Simulation summary

Task: estimate the MACE-MPA-0 (machine-learned potential) result for Ge$_{2}$V [P6$_{2}$22] (-1% (0001) biaxial strain).
Answer: volume 14.4 Å³ per atom

Q: What does DFT (PBEsol) give for TaMo15 [Pm-3m]?
A: The bulk modulus is 278 GPa.

Q: What does PET-OMat-S (machine-learned potential) give for MoRu8 [I4/mmm]?
A: The volume is 14.0 Å³ per atom.

Task: estimate the DFT (PBEsol) result for Ag$_{2}$Ba$_{2}$SSe$_{4}$Ti [Cm].
Answer: density 6.068 g/cm³, mean distance to the nearest neighbour 2.682 Å, lattice constant a 13.05 Å, lattice constant b 3.992 Å, lattice constant c 10.67 Å and β of the conventional cell 119.3 °

Q: What does MACE-MPA-0 (machine-learned potential) give for AgAu$_{7}$CuSn$_{3}$ [Imm2] (under uniaxial strain of -1.2% in the [010] direction)?
A: The volume is 19.1 Å³ per atom.

Q: What does HSEsol give for C$_{3}$H$_{3}$BrN$_{2}$O$_{3}$ [P2$_{1}$/m] (+0.5% (100) biaxial strain)?
A: The theoretical smallest direct gap is 4.285 eV.

Task: estimate the HSE06 hybrid DFT result for SiW [P2$_{1}$3] (+4.5% strain along [111], no Poisson relaxation).
Answer: theoretical band gap 0.00 eV

Task: estimate the HSE06 hybrid DFT result for Ca2ZnWO6 [R3].
Answer: theoretical smallest direct gap 4.887 eV

Q: What does DFT (PBEsol) give for Au$_{2}$CuSb [P4/mmm]?
A: The formation energy is 0.06 eV per atom.

Task: estimate the r2SCAN meta-GGA result for Ni2Cu2Al3 [I4mm] (-2.4% biaxial strain in the (001) plane).
Answer: strain normal to the (001) plane 3.724 %

Q: What does r2SCAN meta-GGA give for AgNb$_{5}$ [Cmmm] (under uniaxial strain of -0.8% in the [001] direction)?
A: The lattice constant a is 4.700 Å, the lattice constant b is 13.56 Å, the lattice constant c is 3.344 Å, the density is 8.920 g/cm³, the mean distance to the nearest neighbour is 2.791 Å and the shortest distance from Ag to its first shell of neighbours is 2.884 Å.

Task: estimate the DFT-LDA result for CaFO [C2/m].
Answer: theoretical smallest direct gap 3.946 eV

Task: estimate the N12 result for Rh7Zn [Fm-3m].
Answer: volume 13.6 Å³ per atom

Task: estimate the MS-B86bl result for MoO$_{3}$-II [P2$_{1}$/m].
Answer: onset of strong absorption (10 per μm) 3.262 eV, reflectance at 589 nm 21.31 %, refractive index at 589 nm 2.715, extinction coefficient at 589 nm 0.000, refractive index at 193 nm 1.555 and extinction coefficient at 193 nm 1.150
Measurements on MoO3 (Pnma) find a refractive index of 2.3.

Task: estimate the r2SCANh result for ordered Hg$_{0.375}$Zn$_{0.625}$S$_{0.75}$Se$_{0.25}$ [P3m1].
Answer: theoretical smallest direct gap 0.757 eV

Task: estimate the r2SCAN meta-GGA result for Ag$_{4}$Sc$_{5}$Si [P4/mmm] (remark: doubtful: the average over energy may be far from the value at the Fermi level itself, and can even change the other way).
Answer: density of states within about 0.2 eV of the Fermi level 0.764 states/eV per atom

Q: What does DFT (PBEsol) give for N$_{4}$SnY$_{2}$Zn [I$\bar{4}$2m]?
A: The formation energy is -0.73 eV per atom.

Task: estimate the SevenNet-0 (machine-learned potential) result for Cu$_{2}$In$_{2}$Pd$_{3}$ [R$\bar{3}$m] (-1% (0001) biaxial strain).
Answer: volume 16.2 Å³ per atom

Task: estimate the r2SCAN meta-GGA result for O$_{11}$SrTa$_{4}$ [P6$_{3}$22] (under uniaxial strain of -1% in the [1$\bar{1}$00] direction).
Answer: mean transverse strain 0.486 %

Q: What does DFT-LDA give for MgHg3S4 [P-43m]?
A: The volume is 24.1 Å³ per atom.

Q: What does HSE12s give for C$_{6}$Mn$_{2}$P$_{6}$Ru [P$\bar{3}$1m]?
A: The net magnetic moment is 0.00 μB per atom.

Task: estimate the MACE-MPA-0 (machine-learned potential) result for CrFeSe$_{6}$Sr$_{2}$ [Fm$\bar{3}$m] (4 GPa).
Answer: volume 22.1 Å³ per atom

Q: What does r2SCAN meta-GGA give for Ca$_{6}$CrO$_{7}$S [F$\bar{4}$3m] (remark: doubtful: the average over energy may be far from the value at the Fermi level itself, and can even change the other way)?
A: The density of states within about 0.4 eV of the Fermi level is 0.272 states/eV per atom.

Task: estimate the OFR2 result for Ag$_{2}$MgOSe$_{3}$Si [Cm].
Answer: formation energy -0.78 eV per atom